Calculated properties

With r2SCAN, we obtain for a Zn atom (bonded to 4 O; 3.77 Å from the defect) at an O vacancy (charge 0; the missing O was bonded to 2 In and 1 Ga; nearest metals Ga at 1.1 Å, In at 2.0 Å, In at 3.0 Å, Zn at 3.2 Å and In at 3.6 Å) in InGaZnO4 quenched into the amorphous state at 270 K ps⁻¹ (remark: such values missed their lab check; a learned potential made the glass; includes a lasting rearrangement of the glass) a ⁶⁷Zn NMR quadrupolar coupling parameter C_Q of -30.4 MHz and an asymmetry parameter η of the electric field gradient tensor of 0.57.